Simulation summary

an O vacancy near the interface of amorphous Al2O3 on amorphous In3GaZn2O8, 2.6 Å into the amorphous In3GaZn2O8 from interface 1, at a site bonded to 3 In + 1 Zn by HSE06 (remark: one site in one model; a metastable level; the glass itself may hold the carrier; not converged with the cell's size; this method missed its lab check; includes rebonding) => vertical trap level E_T − E_V(a-In₃GaZn₂O₈) for charge 0 → +1 0.46 eV, lattice relaxation energy following the vertical 0 → +1 transition 1.56 eV, ΔQ between the relaxed geometries of charge states +1 and 0 18.4 amu^½ Å
V_O near the a-HfO₂/a-In₃GaZn₂O₈ interface, 4.4 Å from interface 1 in a-HfO₂, coordinated by 3 Hf by HSE06 (remark: one site in one model; one charge is only metastable; the defect moves or rebonds away from this site; not converged with the cell's size; a lower structure may be missing; this method missed its lab check; includes rebonding) => vertical trap level E_T − E_V(a-In₃GaZn₂O₈) for charge +1 → +2 1.39 eV, ΔQ between the relaxed geometries of charge states +2 and +1 17.0 amu^½ Å